According to r2SCAN0, AsGa4In3P6 in R3m, #160 has a calculated bandgap energy of 2.42 eV.